* isolated neutral Rb–Ta atom pair, state: lowest found, energy reference: free atoms: scalar-relativistic MP2 (remark: not checked against measurements; lacks spin-orbit coupling, which matters here) interaction energy (1.1 Å apart) 143.8 eV, interaction energy (1.2 Å apart) 94.73 eV, interaction energy (1.3 Å apart) 63.57 eV, interaction energy (1.4 Å apart) 42.45 eV, interaction energy (1.5 Å apart) 28.46 eV, interaction energy (1.6 Å apart) 19.10 eV
* isolated neutral Li–Lu atom pair, state: lowest found, energy reference: free atoms: scalar-relativistic CCSD(T) (remark: not checked against measurements) interaction energy (0.4 Å apart) 669.1 eV, interaction energy (0.45 Å apart) 479.6 eV, interaction energy (0.5 Å apart) 350.0 eV, interaction energy (0.6 Å apart) 197.3 eV, interaction energy (0.7 Å apart) 119.6 eV, interaction energy (0.8 Å apart) 76.26 eV
* isolated neutral Ti–Zr atom pair, state: lowest found, energy reference: free atoms: scalar-relativistic MP2 (remark: not checked against measurements) interaction energy (0.8 Å apart) 306.5 eV, interaction energy (0.9 Å apart) 183.7 eV, interaction energy (1 Å apart) 114.0 eV, interaction energy (1.1 Å apart) 69.97 eV, interaction energy (1.2 Å apart) 41.95 eV
* isolated neutral Be–Lu atom pair, state: lowest found, energy reference: free atoms: scalar-relativistic MP2 (remark: not checked against measurements) interaction energy (0.45 Å apart) 623.9 eV, interaction energy (0.5 Å apart) 453.7 eV, interaction energy (0.6 Å apart) 255.5 eV, interaction energy (0.7 Å apart) 153.9 eV, interaction energy (0.8 Å apart) 95.78 eV, interaction energy (0.9 Å apart) 60.29 eV
* isolated neutral Br–Tc atom pair, state: lowest found, energy reference: free atoms: scalar-relativistic Hartree-Fock (remark: not checked against measurements) interaction energy (1.3 Å apart) 52.17 eV, interaction energy (1.4 Å apart) 34.50 eV, interaction energy (1.5 Å apart) 22.31 eV, interaction energy (1.6 Å apart) 14.15 eV, interaction energy (1.8 Å apart) 4.952 eV, interaction energy (2 Å apart) 0.358 eV
* isolated neutral S–Co atom pair, state: lowest found, energy reference: free atoms: scalar-relativistic LDA (remark: not checked against measurements) interaction energy (1.1 Å apart) 29.45 eV, interaction energy (1.2 Å apart) 16.66 eV, interaction energy (1.3 Å apart) 8.162 eV, interaction energy (1.4 Å apart) 2.713 eV, interaction energy (1.5 Å apart) -0.765 eV, interaction energy (1.6 Å apart) -3.078 eV
* isolated neutral O–P atom pair, state: lowest found, energy reference: free atoms: scalar-relativistic Hartree-Fock (remark: not checked against measurements) interaction energy (0.8 Å apart) 71.02 eV, interaction energy (0.9 Å apart) 36.94 eV, interaction energy (1 Å apart) 17.39 eV, interaction energy (1.1 Å apart) 6.568 eV, interaction energy (1.2 Å apart) 0.892 eV, interaction energy (1.3 Å apart) -1.772 eV
* isolated neutral Be–Mo atom pair, state: lowest found, energy reference: free atoms: scalar-relativistic r2SCAN (remark: not checked against measurements) interaction energy (1.4 Å apart) 6.184 eV, interaction energy (1.5 Å apart) 4.175 eV, interaction energy (1.6 Å apart) 2.721 eV, interaction energy (1.8 Å apart) 0.849 eV, interaction energy (2 Å apart) -0.210 eV, interaction energy (2.2 Å apart) -0.807 eV
* isolated neutral Mg–Hf atom pair, state: lowest found, energy reference: free atoms: scalar-relativistic ωB97M-V (remark: not checked against measurements) interaction energy (0.25 Å apart) 8234.1 eV, interaction energy (0.3 Å apart) 5237.8 eV, interaction energy (0.35 Å apart) 3474.9 eV, interaction energy (0.4 Å apart) 2405.6 eV, interaction energy (0.45 Å apart) 1718.5 eV, interaction energy (0.5 Å apart) 1249.7 eV
* isolated neutral Br–Ba atom pair, state: lowest found, energy reference: free atoms: scalar-relativistic Hartree-Fock (remark: not checked against measurements) interaction energy (0.7 Å apart) 967.0 eV, interaction energy (0.8 Å apart) 590.1 eV, interaction energy (0.9 Å apart) 377.3 eV, interaction energy (1 Å apart) 253.0 eV, interaction energy (1.1 Å apart) 174.6 eV, interaction energy (1.2 Å apart) 122.1 eV
* isolated neutral Ga–Y atom pair, state: lowest found, energy reference: free atoms: scalar-relativistic ωB97M-V (remark: not checked against measurements) interaction energy (1.3 Å apart) 41.02 eV, interaction energy (1.4 Å apart) 27.51 eV, interaction energy (1.5 Å apart) 18.54 eV, interaction energy (1.6 Å apart) 12.54 eV, interaction energy (1.8 Å apart) 5.702 eV, interaction energy (2 Å apart) 2.313 eV
* isolated neutral Ne–As atom pair, state: lowest found, energy reference: free atoms: scalar-relativistic MP2 (remark: not checked against measurements) interaction energy (0.45 Å apart) 909.1 eV, interaction energy (0.5 Å apart) 670.8 eV, interaction energy (0.6 Å apart) 392.7 eV, interaction energy (0.7 Å apart) 238.7 eV, interaction energy (0.8 Å apart) 142.5 eV, interaction energy (0.9 Å apart) 85.02 eV
* isolated neutral Ca–Ga atom pair, state: lowest found, energy reference: free atoms: scalar-relativistic ωB97M-V (remark: not checked against measurements) interaction energy (0.5 Å apart) 1149.0 eV, interaction energy (0.6 Å apart) 614.6 eV, interaction energy (0.7 Å apart) 358.8 eV, interaction energy (0.8 Å apart) 225.5 eV, interaction energy (0.9 Å apart) 148.2 eV, interaction energy (1 Å apart) 99.06 eV
* isolated neutral N–Si atom pair, state: lowest found, energy reference: free atoms: scalar-relativistic PBE0 (remark: not checked against measurements) interaction energy (0.1 Å apart) 7482.2 eV, interaction energy (0.125 Å apart) 5256.1 eV, interaction energy (0.2 Å apart) 2358.1 eV, interaction energy (0.25 Å apart) 1539.9 eV, interaction energy (0.3 Å apart) 1038.6 eV, interaction energy (0.35 Å apart) 716.7 eV
* an isolated pair of neutral Li and Co atoms, lowest electronic state found, relative to the separate atoms: scalar-relativistic r2SCAN (remark: not checked against measurements) interaction energy (0.07 Å apart) 10047.2 eV, interaction energy (0.1 Å apart) 5904.1 eV, interaction energy (0.125 Å apart) 4138.8 eV, interaction energy (0.15 Å apart) 3041.3 eV, interaction energy (0.2 Å apart) 1771.7 eV, interaction energy (0.25 Å apart) 1094.1 eV
* isolated neutral O–Ar atom pair, state: lowest found, energy reference: free atoms: scalar-relativistic PBE0 (remark: not checked against measurements) interaction energy (0.35 Å apart) 957.0 eV, interaction energy (0.4 Å apart) 693.0 eV, interaction energy (0.45 Å apart) 520.2 eV, interaction energy (0.5 Å apart) 399.9 eV, interaction energy (0.6 Å apart) 234.1 eV, interaction energy (0.7 Å apart) 131.6 eV